Measurements on In (I4/mmm) find a mean surface energy of 0.63 J/m² (generally measured just below melting point). PET-MAD-S 1.6 (machine-learned potential) predicts that a (100)-oriented body-centered tetragonal In surface (5.0-Å-thick slab) has a surface energy per unit area of 0.48 J m⁻².
DFT (PBEsol) predicts that a (110)-oriented cubic TiMoRe2 surface (Fm-3m, No. 225) (11.0-Å-thick slab) (remark: doubtful: it includes the strain energy of another functional's geometry) has a surface energy per unit area of 3.33 J m⁻².
As measured, CdO (Fm-3m) has a mean surface energy of 0.5 J/m² (rough surface enthalpy from heat of dissolution of powder, heat of solution calorimetry). r2SCAN meta-GGA predicts that the (110) surface of CdO (F-43m) (7.2 Å film) (remark: doubtful: it includes the strain energy of another functional's geometry) has a surface energy per unit area of 0.94 J m⁻².
HSE03 gives a (11-20)-oriented rhombohedral CdHgSSe surface (R3m, No. 160) (8.5-Å-thick slab) an E_vac − E_CBM of 4.39 eV.